Simulation summary

With r2SCAN meta-GGA, we obtain for FeRh5In4 (P4/mmm) a normalized volume derivative of the magnetic moment, (V/M)(dM/dV) of 0.44 and a modulus of hydrostatic compression of 177 GPa.
With r2SCAN meta-GGA, we obtain for As1 Pt1 V6 (Pm-3) a normalized volume derivative of the magnetic moment, (V/M)(dM/dV) of 11.9 and a modulus of hydrostatic compression of 194 GPa.
With r2SCAN meta-GGA, we obtain for Al9 Fe2 (P2₁/c) a normalized volume derivative of the magnetic moment, (V/M)(dM/dV) of 5.82 and a modulus of hydrostatic compression of 99.7 GPa.
Calculations on Co4 Ir1 Nb1 (F-43m) with r2SCAN meta-GGA yield a normalized volume derivative of the magnetic moment, (V/M)(dM/dV) of 0.79 and a modulus of hydrostatic compression of 242 GPa.